Simulation summary

r²SCAN+rVV10 predicts that Cu(Ni) in NbNi3Se4 (P-43m) (substitution level 1/12) has a theoretical HOMO-LUMO energy gap ΔEHL of 0.000 eV.